First-principles data

Crystal; Symmetry; Method; Energy of formation [eV/atom]
Ga3IrY3; C2/m; r²SCAN; -0.83